Calculated properties

| formula | system | functional | remark | d(B–Al) for the 3 closest Al atoms [Å] | distance between B and its 4th closest Al neighbour [Å] |
|---|---|---|---|---|---|
| aluminium arsenide | B_As, neutral charge state, spin magnetic moment 2 μB | GGA-PBEsol | its small supercell probably lowers the symmetry; rough, as its electronic state depends on the k-points | 2.11 | 2.14 |